1. cubic perovskite CsCaBr3 [Pm-3m]: PBE+D3(BJ)+SOC me* 0.33 m₀
2. cubic Cs₄ClF₃ [Pm3̄m, No. 221]: GGA-PBEsol me* 0.42 m₀